r2SCAN predicts that CaMnGe [Pnma] has an elastic shear modulus of 46 GPa and a tensile modulus of 109 GPa. r2SCAN gives orthorhombic Co$_{2}$GeS$_{4}$ [Pmn2$_{1}$] an elastic shear modulus of 26 GPa and a tensile modulus of 65 GPa. r2SCAN+rVV10 gives orthorhombic Sr$_{2}$HfS$_{4}$ [Pbam] an elastic shear modulus of 33 GPa and a tensile modulus of 84 GPa. r2SCAN predicts that tetragonal Cs$_{2}$PbZnO$_{4}$ [I-4] has an elastic shear modulus of 18 GPa and a tensile modulus of 49 GPa. r2SCAN predicts that Cs4OI2 [I4/mmm] has an elastic shear modulus of 4 GPa and a tensile modulus of 11 GPa. r2SCAN gives tetragonal Nb$_{15}$Fe$_{16}$Sb$_{16}$ [P-42m] an elastic shear modulus of 79 GPa and a tensile modulus of 203 GPa. r2SCAN predicts that rhombohedral Nb$_{3}$V$_{2}$Mn$_{7}$ [R3m] has an elastic shear modulus of 93 GPa and a tensile modulus of 227 GPa. PBEsol gives NiBe2 [P-3m1] an elastic shear modulus of 120 GPa and a tensile modulus of 293 GPa. r2SCAN predicts that orthorhombic Be$_{2}$SiON$_{2}$ [Pmc2$_{1}$] has an elastic shear modulus of 177 GPa and a tensile modulus of 423 GPa. r2SCAN gives LiBaSr2Sc2GaAs2O5 [Cmme] an elastic shear modulus of 55 GPa and a tensile modulus of 135 GPa. PBEsol gives tetragonal Ti$_{2}$MnGa$_{5}$ [P4/mmm] an elastic shear modulus of 80 GPa and a tensile modulus of 197 GPa. r2SCAN predicts that rhombohedral MgSn(BO$_{3}$)$_{2}$ [R-3] has an elastic shear modulus of 91 GPa and a tensile modulus of 228 GPa.